{"compound": "dysprosium yttrium tantalum oxide Dy2YTaO7", "space_group": "Cmcm, orthorhombic", "method": "HSE06", "remark": "4f levels left out", "calculated energy gap [eV]": 5.15}
{"compound": "BiTaO4", "space_group": "Pnna", "experiment": "BiTaO4 (phase not stated): band gap = 2.7 eV", "method": "G0W0@r²SCAN", "onset of fast impact ionization (II) by conduction electrons in one-shot GW [eV]": 7.48, "calculated G₀W₀ bandgap Eg entering the impact ionisation rates [eV]": 4.72, "onset energy of fast impact ionization for holes (G0W0) [eV]": 8.4, "electron lifetime τ(Ec + 15 eV) from G_0W_0 [fs]": 1.12}
{"compound": "KPt2Se3", "space_group": "R-3m", "method": "r²SCAN+rVV10", "κL along a at 300 K (BTE, r2SCAN) [W m-1 K-1]": 4.97, "κ_lat,b (300 K, BTE, r2SCAN) [W m-1 K-1]": 4.97, "phonon thermal conductivity along the c axis at 300 K from r2SCAN Boltzmann transport calculations [W m-1 K-1]": 1.00, "Λ50 at 300 K (phonon BTE, r2SCAN) [nm]": 64.9, "isotope-pure κph at T = 300 K, averaged over directions (BTE, r2SCAN) [W m-1 K-1]": 3.71, "four-phonon scattering rate of heat-carrying phonons normalized to their total rate at 300 K (Boltzmann equation, r2SCAN functional) [%]": 9.1}
{"compound": "indium selenide InSe2", "space_group": "P2_1/c, monoclinic", "method": "strained cells' levels (r²SCAN, without spin-orbit coupling)", "deformation potential constant E1 for electrons [eV]": 2.9}